Q: What does PET-OMat-S (machine-learned potential) give for CuPt-ordered AlAs<sub>2</sub>Ga [#160]?
A: The K<sub>0</sub> is 63 GPa.

Q: What does PBE give for C15 Mg2La [Fd-3m]?
A: The computed E<sub>gap</sub> is 0.0 eV.
As measured, it has a band gap of 0 eV (C15, a metal, no gap).